First-principles data

a-SiO2 slab with 4.1 surface OH per nm², reaction [C5H13O2Si]* + Ru(PhEt)(Et-chd) → [C5H13O2Si]Ru(PhEt)* + Et-chd (Ru(PhEt)(Et-chd) = (1-ethyl-1,4-cyclohexadiene)(ethylbenzene)ruthenium) at a full inhibitor layer of trimethoxy(propyl)silane (bound by Si(nPr)(OMe)3 + H* → SiC5H13O2* + CH4O; 2.8 per nm²), less one molecule per cell,, 1.45 nm² supercell, gas pressure 10 Pa / transition-state theory on rev-vdW-DF2//r²SCAN+rVV10 (remark: not checked against measurements; from a constrained structure, not a true saddle; one patch of a glass that a learned potential made; the constraint may raise the top; the products lie above the transition state; the separated products may be too high; the slab has a lower form; with estimated vibrations) / log10 of the net rate per site in s⁻¹ at 150 °C, ignoring competing reactions -30.8 / log10 of the net rate per site in s⁻¹ at 250 °C, ignoring competing reactions -25.3 / log10 of the net rate per site in s⁻¹ at 350 °C, ignoring competing reactions -21.6